{"formula": "the reaction Cu(hfac)(vtms)(g) + [Al(N(CH3)2)3]2(g) → CuAl(s) + Al(N(CH3)2)2(hfac)(g) + vtms(g) + 2 HN(CH3)2(g) + 2 CH3NCH2(g)", "case": "hfac: hexafluoroacetylacetonate, vtms: vinyltrimethylsilane, SiC5H12", "xc": "rev-vdW-DF2", "remark": "this method missed its lab check, putting depositions too far uphill", "electronic reaction energy [eV]": 2.93, "reaction free energy with each gas at 1 bar (200 °C) [eV]": -0.70, "reaction free energy with each gas at 1 bar (300 °C) [eV]": -1.40, "reaction free energy with each gas at 1 bar (400 °C) [eV]": -2.09}
{"formula": "reaction Al(CH3CH(CH2)CH3)3(g) + 1/2 [CoCl2]2(g) → Co(s) + Al(CH3CH(CH2)CH3)Cl2(g) + 2 CH3C(CH2)CH3(g) + H2(g)", "xc": "r2SCAN+rVV10//rev-vdW-DF2", "remark": "this method missed its lab check, putting depositions too far uphill", "electronic reaction energy [eV]": -0.92, "reaction free energy with each gas at 1 bar (200 °C) [eV]": -2.89, "reaction free energy with each gas at 1 bar (300 °C) [eV]": -3.23, "reaction free energy with each gas at 1 bar (400 °C) [eV]": -3.59}
{"formula": "overall reaction W(CO)6(g) + 6 H2O(g) → W(s) + 6 CO2(g) + 6 H2(g)", "xc": "RPBE//rev-vdW-DF2", "remark": "this method missed its lab check, putting depositions too far uphill", "electronic reaction energy [eV]": 0.21, "reaction free energy with each gas at 1 bar (200 °C) [eV]": -3.09, "reaction free energy with each gas at 1 bar (300 °C) [eV]": -3.56, "reaction free energy with each gas at 1 bar (400 °C) [eV]": -4.05}
{"formula": "reaction 1/3 Ru3(CO)12(g) + 3/2 AlH(CH3)2(g) → RuAl(s) + 1/2 Al(CH3)3(g) + 4 CO(g) + 3/2 CH4(g)", "xc": "RPBE//rev-vdW-DF2", "remark": "this method missed its lab check, putting depositions too far uphill", "electronic reaction energy [eV]": -0.19, "reaction free energy with each gas at 1 bar (200 °C) [eV]": -2.81, "reaction free energy with each gas at 1 bar (300 °C) [eV]": -3.33, "reaction free energy with each gas at 1 bar (400 °C) [eV]": -3.85}